formula & space group & case & theory & volume [Å³/atom] \\
\hline
Cu2 Ga1 In1 S4 & I-4 & +1.5% uniaxial deformation along [110] & PET-OMAD-S (machine-learned potential) & 19.6 \\
VHfCN & P4/nmm & - & BEEF-vdW & 10.7 \\
Al1 Pt1 Sr2 & R3m & - & AM05 & 33.1 \\
Na2 O4 Rb1 Sb1 & I-42m & biaxially strained by +1% in the (001) plane & r2SCAN+D3(BJ) & 16.7 \\
Ag1 Hf1 Ti1 & P4/nmm & - & r²SCAN & 18.7 \\
Cd1 Cl6 P1 Tl1 & P312 & - & LDA & 26.6 \\
Heusler HfPd2Sn & - & - & r²SCAN & 17.6 \\
Ag1 Au4 In1 & C2/m & - & rev-vdW-DF2 & 18.1 \\